1. C6H4O2NI (space group P21): r2SCAN+rVV10 shifted to the HSE06 gap long-wavelength index of refraction 1.90, ε_∞ 3.62, index of refraction at 589 nm 1.98, long-wavelength refractive-index anisotropy 0.322, Δn(589 nm) 0.352, Abbe number 14
2. Ga2PbSb2O7 (space group R32): r2SCAN shifted to the HSE06 gap+SOC long-wavelength index of refraction 1.99, ε_∞ 3.95, index of refraction at 589 nm 2.05, long-wavelength refractive-index anisotropy 0.064, Δn(589 nm) 0.073, Abbe number 20
3. hexagonal rubidium magnesium trifluoride (space group P63/mmc): r2SCAN shifted to the HSE06 gap long-wavelength index of refraction 1.44, ε_∞ 2.07, index of refraction at 589 nm 1.44, long-wavelength refractive-index anisotropy 0.001, Δn(589 nm) 0.001, Abbe number 120
4. ferric antimonate (space group I-4m2): r2SCAN+U shifted to the HSE06 gap long-wavelength index of refraction 2.01, ε_∞ 4.03, index of refraction at 589 nm 2.07, long-wavelength refractive-index anisotropy 0.007, Δn(589 nm) 0.022, Abbe number 21
5. Fr2AuCl4 (space group P4/mmm): r2SCAN+rVV10 shifted to the HSE06 gap long-wavelength index of refraction 1.76, ε_∞ 3.11, index of refraction at 589 nm 1.57, long-wavelength refractive-index anisotropy 0.227, Δn(589 nm) 0.089, direct absorption onset at α = 1 μm⁻¹ 1.82 eV
6. HgAg2Cs2Cl6 (space group R-3m): r2SCAN+rVV10 shifted to the HSE06 gap long-wavelength index of refraction 1.87, ε_∞ 3.48, index of refraction at 589 nm 1.95, long-wavelength refractive-index anisotropy 0.057, Δn(589 nm) 0.100, direct absorption onset at α = 1 μm⁻¹ 2.53 eV
7. KHI (space group R3m): r2SCAN+rVV10 shifted to the HSE06 gap long-wavelength index of refraction 1.73, ε_∞ 3.00, index of refraction at 589 nm 1.77, long-wavelength refractive-index anisotropy 0.014, Δn(589 nm) 0.013, Abbe number 28
8. C11H7ClO3 (space group P-1): r2SCAN+rVV10 shifted to the HSE06 gap long-wavelength index of refraction 1.89, ε_∞ 3.56, index of refraction at 589 nm 1.99, long-wavelength refractive-index anisotropy 0.656, Δn(589 nm) 0.829, Abbe number 8.9
9. Ag2KPSe4 (space group I-42m): r2SCAN+rVV10 shifted to the HSE06 gap long-wavelength index of refraction 2.54, ε_∞ 6.48, index of refraction at 589 nm 2.81, long-wavelength refractive-index anisotropy 0.224, Δn(589 nm) 0.272, direct absorption onset at α = 1 μm⁻¹ 2.48 eV
10. GaCuI2Br2 (space group P1): r2SCAN+rVV10 shifted to the HSE06 gap long-wavelength index of refraction 2.07, ε_∞ 4.29, index of refraction at 589 nm 2.16, long-wavelength refractive-index anisotropy 0.084, Δn(589 nm) 0.108, Abbe number 15
11. ErDy2Rb3O6 (space group C2/m): r2SCAN shifted to the HSE06 gap long-wavelength index of refraction 1.83, ε_∞ 3.34, index of refraction at 589 nm 1.86, long-wavelength refractive-index anisotropy 0.061, Δn(589 nm) 0.065, Abbe number 42
12. GaBeF5 (space group C2/c): r2SCAN shifted to the HSE06 gap long-wavelength index of refraction 1.38, ε_∞ 1.90, index of refraction at 589 nm 1.38, long-wavelength refractive-index anisotropy 0.004, Δn(589 nm) 0.004, Abbe number 120
13. CrNiBiO5 (space group P-1): r2SCAN+U shifted to the HSE06 gap long-wavelength index of refraction 2.28, ε_∞ 5.19, index of refraction at 589 nm 2.59, long-wavelength refractive-index anisotropy 0.113, Δn(589 nm) 0.387, direct absorption onset at α = 1 μm⁻¹ 2.10 eV
14. Cs5CaNi4F15 (space group P63/mmc): r2SCAN+U shifted to the HSE06 gap long-wavelength index of refraction 1.54, ε_∞ 2.37, index of refraction at 589 nm 1.55, long-wavelength refractive-index anisotropy 0.010, Δn(589 nm) 0.010, Abbe number 79
15. NpLa2Rb2S6 (space group C2/m): r2SCAN+rVV10 shifted to the HSE06 gap long-wavelength index of refraction 2.07, ε_∞ 4.27, index of refraction at 589 nm 2.15, long-wavelength refractive-index anisotropy 0.155, Δn(589 nm) 0.189, Abbe number 16
16. CdSn2O2BrCl (space group Cm): r2SCAN+rVV10 shifted to the HSE06 gap long-wavelength index of refraction 2.20, ε_∞ 4.82, index of refraction at 589 nm 2.31, long-wavelength refractive-index anisotropy 0.119, Δn(589 nm) 0.168, Abbe number 13
17. NbLiKBr6 (space group C2/c): r2SCAN+rVV10 shifted to the HSE06 gap long-wavelength index of refraction 1.95, ε_∞ 3.79, index of refraction at 589 nm 1.93, long-wavelength refractive-index anisotropy 0.037, Δn(589 nm) 0.035, direct absorption onset at α = 1 μm⁻¹ 1.50 eV
18. Zn2SeS (space group P3m1): r2SCAN shifted to the HSE06 gap long-wavelength index of refraction 2.37, ε_∞ 5.60, index of refraction at 589 nm 2.49, long-wavelength refractive-index anisotropy 0.020, Δn(589 nm) 0.021, direct absorption onset at α = 1 μm⁻¹ 2.74 eV
19. Y2Ce4O11 (space group P-4m2): r2SCAN shifted to the HSE06 gap long-wavelength index of refraction 2.24, ε_∞ 5.02, index of refraction at 589 nm 2.35, long-wavelength refractive-index anisotropy 0.033, Δn(589 nm) 0.038, Abbe number 15
20. ordered Cs0.5Rb1.5O (space group Pn-3m): r2SCAN+rVV10 shifted to the HSE06 gap long-wavelength index of refraction 1.85, ε_∞ 3.42, index of refraction at 589 nm 1.93, direct absorption onset at α = 1 μm⁻¹ 3.47 eV, calculated absorption onset relative to the band gap 0.79 eV, direct absorption onset at α = 10 μm⁻¹ 3.75 eV
21. MnLiF5 (space group Pmmn): r2SCAN+U shifted to the HSE06 gap long-wavelength index of refraction 1.59, ε_∞ 2.54, index of refraction at 589 nm 1.62, long-wavelength refractive-index anisotropy 0.096, Δn(589 nm) 0.101, Abbe number 28
22. RbNdTa2O7 (space group P4/mmm): r2SCAN shifted to the HSE06 gap long-wavelength index of refraction 1.94, ε_∞ 3.76, index of refraction at 589 nm 1.97, long-wavelength refractive-index anisotropy 0.047, Δn(589 nm) 0.045, Abbe number 38
23. Ru4BiY3O14 (space group R-3m): r2SCAN shifted to the HSE06 gap long-wavelength index of refraction 2.88, ε_∞ 8.29, index of refraction at 589 nm 2.63, long-wavelength refractive-index anisotropy 0.309, Δn(589 nm) 0.078, direct absorption onset at α = 1 μm⁻¹ 1.66 eV
24. AgPH2Se2 (space group C2/m): r2SCAN+rVV10 shifted to the HSE06 gap long-wavelength index of refraction 2.41, ε_∞ 5.80, index of refraction at 589 nm 2.59, long-wavelength refractive-index anisotropy 0.332, Δn(589 nm) 0.421, direct absorption onset at α = 1 μm⁻¹ 2.69 eV
25. UNaCl6 (space group C2/m): r2SCAN+rVV10 shifted to the HSE06 gap long-wavelength index of refraction 1.77, ε_∞ 3.13, index of refraction at 589 nm 1.81, long-wavelength refractive-index anisotropy 0.012, Δn(589 nm) 0.012, Abbe number 28
26. ordered Cd0.5Zn0.5CoF4 (space group Cmmm): r2SCAN+U shifted to the HSE06 gap long-wavelength index of refraction 1.54, ε_∞ 2.38, index of refraction at 589 nm 1.55, long-wavelength refractive-index anisotropy 0.026, Δn(589 nm) 0.027, Abbe number 63
27. Pt2ZnK2O6 (space group C2/m): r2SCAN shifted to the HSE06 gap long-wavelength index of refraction 2.13, ε_∞ 4.52, index of refraction at 589 nm 2.20, long-wavelength refractive-index anisotropy 0.279, Δn(589 nm) 0.323, Abbe number 20
28. Sn2Ba3As4 (space group C2/c): r2SCAN+rVV10 shifted to the HSE06 gap long-wavelength index of refraction 3.12, ε_∞ 9.74, index of refraction at 589 nm 3.83, long-wavelength refractive-index anisotropy 0.227, Δn(589 nm) 0.191, direct absorption onset at α = 1 μm⁻¹ 1.36 eV
29. NbCoTlSe3 (space group P21/m): r2SCAN shifted to the HSE06 gap long-wavelength index of refraction 3.64, ε_∞ 13.2, index of refraction at 589 nm 3.83, long-wavelength refractive-index anisotropy 0.560, Δn(589 nm) 0.859, direct absorption onset at α = 1 μm⁻¹ 0.93 eV
30. Sr3In2P4O16 (space group P21/c): r2SCAN shifted to the HSE06 gap long-wavelength index of refraction 1.66, ε_∞ 2.74, index of refraction at 589 nm 1.67, long-wavelength refractive-index anisotropy 0.003, Δn(589 nm) 0.002, Abbe number 69
31. Cs2SrTe2O6 (space group R-3m): r2SCAN shifted to the HSE06 gap long-wavelength index of refraction 1.79, ε_∞ 3.22, index of refraction at 589 nm 1.83, long-wavelength refractive-index anisotropy 0.121, Δn(589 nm) 0.136, Abbe number 30
32. InAg2AsSe4 (space group P1): r2SCAN+rVV10 shifted to the HSE06 gap long-wavelength index of refraction 3.71, ε_∞ 13.8, index of refraction at 589 nm 4.40, long-wavelength refractive-index anisotropy 0.356, Δn(589 nm) 0.848, direct absorption onset at α = 1 μm⁻¹ 1.05 eV